crystal, functional, remark, hopping diffusion barrier along the second easiest direction [eV]
single iridium adatom on a bare InP(110) surface, HSE06//r2SCAN+rVV10, "the same calculation in r2SCAN+rVV10 missed its lab check on barriers; the adatom is metastable, as it's lower once it enters or rearranges the surface; it may sink or react before it hops; it lies within the top layers, so is no ordinary adatom", 0.900
"single N atom adsorbed on clean orthorhombic NiSi(010) (Pnma axes, b shortest)", r2SCAN+rVV10, "this method missed its lab check on barriers; a lower route may have been missed; probably depends on the cell's size; the thin slab distorts; the surface is metastable, as it has a lower form", 2.325
a single Pt adatom on bare InAs(110), r2SCAN+rVV10, "this method missed its lab check on barriers; the adatom is metastable, as it's lower once it enters or rearranges the surface; it may sink or react before it hops", 1.252